formula	space group	case	expt.	method	remark	result
K₄PbO₄	Cmcm	-	-	r2SCAN meta-GGA	-	mass that the first step gives off as O2 3.7 %
YbCN₃H₃	P6₃/m	-	-	DFT (PBE)	-	calculated band gap 0.00 eV
LiMnP	P4/nmm	-	-	r2SCAN+rVV10	-	magnetic moment 0.00 μB/atom
Mg₄Mn₃Ni₆Sb₇	R3	-	-	r2SCAN meta-GGA	-	volume 18.6 Å³/atom
K₃Ni₂O₄	Cmcm	-	-	r2SCAN+rVV10	-	density 3.54 g/cm³; energy above competing phases -29 meV/atom; cohesive energy 4.10 eV/atom; states at Fermi level 0.45 per eV per atom
LiCo₂Mn₃O₈	C2/m	-	-	r2SCAN meta-GGA	-	largest atomic moment 3.20 μB; magnetisation 0.34 T; lead of parallel spins over the best other order -103 meV per magnetic atom
Zr₃Se₂Br₆	P-3m1	-	-	r2SCAN+rVV10	the magnetic order is undecided	largest atomic moment 0.18 μB; magnetisation 0.04 T; size of the spin polarisation at Fermi level 19 %; lead of parallel spins over the best other order 0.0 meV per magnetic atom
BaSnS2	R-3m	-	BaSnS2 (monoclinic, P21/c): band gap 2.4 eV	r2SCAN+rVV10	-	calculated least direct gap 1.61 eV
Cu₂ZrCl₆	P-3	-	-	r2SCAN meta-GGA	-	formation energy -1.42 eV/atom
zinc-blende InAs	F-43m	-	density 5.667 g/cm³ (zincblende), cohesive energy 2.82 eV per atom (enthalpy of atomisation)	DFT (PBE)	-	density 5.32 g/cm³; energy above competing phases -203 meV/atom; cohesive energy 2.88 eV/atom; states at Fermi level 0.004 per eV per atom
spinel Mn ferrite	Fd-3m	start: HSE06	-	spin-polarised G₀W₀@HSE06 (with PBEsol+U's spin-orbit coupling added)	-	band gap by G0W0 from HSE06 with spin-orbit coupling 2.33 eV; splitting of the conduction edge between the spins by G0W0 from HSE06 with spin-orbit coupling 2.07 eV; margin from the conduction edge up to the lowest empty d level by G0W0 from HSE06 with spin-orbit coupling 0.00 eV
Se₃Br₂	C2/m	-	-	rev-vdW-DF2	-	volume 33.2 Å³/atom
SmZrSb	I4/mmm	-	-	r2SCAN meta-GGA	-	density 7.65 g/cm³; energy above competing phases 7 meV/atom; states at Fermi level 0.94 per eV per atom
Sr2AuGa3	P-6m2	-	-	r2SCAN meta-GGA	-	magnetic moment 0.00 μB/atom
Pt₂HfIn	P6₃/mmc	-	-	r2SCAN meta-GGA	-	density 15.33 g/cm³; energy above competing phases 48 meV/atom; cohesive energy 5.96 eV/atom; states at Fermi level 0.46 per eV per atom
Li₉Mg₃Ge₄	Pmm2	-	-	DFT (PBE)	-	density 2.43 g/cm³; cohesive energy 2.44 eV/atom; states at Fermi level 0.23 per eV per atom